Li6SiWTe8 in P-42m, +1.6% biaxial strain in the (001) plane
functional: PET-MAD-S 1.6 (machine-learned potential)
energy relative to the unstrained structure: 0.969 meV per atom
avg. in-plane stress (+ = tension): 0.269 GPa

barium calcium hafnium oxide BaCaHf2O6 in Pm, monoclinic, +1.5% uniaxial strain along [010]
functional: PBEsol
energy relative to the unstrained structure: 2.109 meV per atom
σ (uniaxial, tension positive): 3.230 GPa